Calculated properties

Calculations on hole carriers in Pb2Bi2Se5 [P-3m1, trigonal] with r²SCAN + spin-orbit coupling (remark: The undoped crystal's own electrons and holes change the coefficient by 10 μV/K or more up to 10¹⁸ per cm³ at 300 K, up to 10¹⁹ at 600 K and up to 10²⁰ at 900 K, and the second set's often at heavier doping and lower temperature too. Those values hang on the gap, and on giving electrons and holes the same relaxation time. r2SCAN usually makes a gap too narrow. HSE06 gives these bands a gap of 0.30 eV) yield a Seebeck coefficient at 900 K and a carrier concentration of 1e+18 cm⁻³ of 68 uV/K, a Seebeck coefficient at 900 K and a carrier concentration of 1e+19 cm⁻³ of 150 uV/K and a Seebeck coefficient at 900 K and a carrier concentration of 1e+21 cm⁻³ of 138 uV/K. With DFT-r2SCAN, we obtain for CaYSi2 [Cmcm, orthorhombic] a principal EFG component Vzz at the Ca site of -0.86 ×10²¹ V/m², a Ca quadrupolar asymmetry parameter ηQ of 0.60, an absolute value of eQV_zz/h at the calcium nucleus of 0.850 MHz, a frequency of the uppermost Ca NQR line of 0.175 MHz, a principal EFG component Vzz at the Y site of 4.96 ×10²¹ V/m² and an Y quadrupolar asymmetry parameter ηQ of 0.99. With DFT-r2SCAN, we obtain for gold-197 Mössbauer spectra of CuAuS4 [P2/c, monoclinic] a quadrupolar splitting for Au of 2.89 mm/s, a principal EFG component Vzz at the Au site of 26.5 ×10²¹ V/m² and an Au quadrupolar asymmetry parameter ηQ of 0.40. With r²SCAN shifted to the HSE06 gap, we obtain for PbYbF6 [C2/m, monoclinic] a calculated absorption edge offset above Eg of 0.04 eV, a direct absorption onset at α = 10 μm⁻¹ of 2.44 eV, a direct absorption coefficient at 589 nm of 0.00 per μm and an ideal solar cell efficiency for a 0.5 μm thick absorber with direct absorption only of 12.1 %. With r²SCAN + spin-orbit coupling, we obtain for ScFeGe [P4/nmm, tetragonal] a magnetocrystalline anisotropy K of -0.29 MJ/m³ and a magnetic anisotropy energy (MAE) of -0.091 meV per magnetic atom. Calculations on Na2PbUSe4 [P2/m, monoclinic] with r²SCAN+rVV10 yield an E_hull of 15 meV atom⁻¹. With DFT-r2SCAN, we obtain for Pd6AuAl [P4/mmm, tetragonal] a principal EFG component Vzz at the Au site of 2.40 ×10²¹ V/m², an Au quadrupolar asymmetry parameter ηQ of 0.00, an absolute value of eQV_zz/h at the gold nucleus of 31.8 MHz and a frequency of the uppermost Au NQR line of 15.9 MHz. With DFT-r2SCAN, we obtain for Hf2NiPdCu2Al2 [P-4m2, tetragonal] a universal elastic anisotropy index of 0.77.